First-principles data

## a-InZnO (In:Zn = 1:1), In atom (neighbours O at 2.11, 2.15, 2.26 and 2.28 Å; H at 1.76 Å; nearest metal Zn at 3.00 Å; 1.76 Å from the defect) at an O vacancy holding one H (charge +1; as H on metal; the missing O was bonded to 3 In and 1 Zn; nearest metals In at 2.0 Å, In at 2.3 Å, In at 2.5 Å, Zn at 2.6 Å and Zn at 2.6 Å)
LAK ΔSCF on r2SCAN geometries results
remark: not checked against measurements; a learned potential made the glass; without the cell's charged background, about 0.2 eV higher per unit of positive charge
In 3d chemical shift in binding energy, referenced to the average of all In sites in the defect-free film: -0.01 eV

## InGaZnO4 (amorphous), In atom (with a share of the trapped electrons; neighbours O at 2.06, 2.20 and 2.25 Å; nearest metal Zn at 2.48 Å; 4.01 Å from the defect) at interstitial H (charge -1; as a hydroxyl; nearest metals Zn at 2.2 Å, Zn at 2.4 Å, In at 2.8 Å, Ga at 2.9 Å and Zn at 3.1 Å)
HSE06 ΔSCF on r2SCAN geometries results
remark: not checked against measurements; a learned potential made the glass; metals trap two of the electrons, and in HSE06 such forms are almost never as stable as charge +1; includes a lasting rearrangement of the glass; without the cell's charged background, about 0.2 eV higher per unit of positive charge
In 3d chemical shift in binding energy, referenced to the average of all In sites in the defect-free film: -0.60 eV

## amorphous In-Ga-Zn oxide (In:Ga:Zn = 4:1:1), In atom (with a share of the trapped electrons; neighbours O at 2.10, 2.15, 2.18 and 2.33 Å; nearest metal In at 3.04 Å; 5.82 Å from the defect) at interstitial H (charge -1; as a hydroxyl; nearest metals Ga at 2.4 Å, In at 2.6 Å, In at 2.7 Å, In at 2.8 Å and In at 3.2 Å)
HSE06 ΔSCF on r2SCAN geometries results
remark: not checked against measurements; a learned potential made the glass; metals trap two of the electrons, and in HSE06 such forms are almost never as stable as charge +1; includes a lasting rearrangement of the glass; without the cell's charged background, about 0.2 eV higher per unit of positive charge
In 3d chemical shift in binding energy, referenced to the average of all In sites in the defect-free film: -0.49 eV

## amorphous In-Ga-Zn-O (In:Ga:Zn = 10:1:1), metal atom (of those within 4 Å) whose 1s level changes most at an O vacancy (charge +2)
HSE06 ΔSCF on r2SCAN geometries results
remark: not checked against measurements; a learned potential made the glass; without the cell's charged background, about 0.2 eV higher per unit of positive charge; some sites aren't minima in HSE06; some sites include a lasting rearrangement of the glass
avg. ΔBE(In 3d) (16 In sites, vs. mean In BE of the defect-free film): 0.44 eV
lowest In 3d binding energy shift among 16 In sites with respect to the In average in the defect-free film: -0.06 eV
maximum ΔEB(In 3d) over 16 In-occupied sites, referenced to the mean for In in the defect-free film: 0.98 eV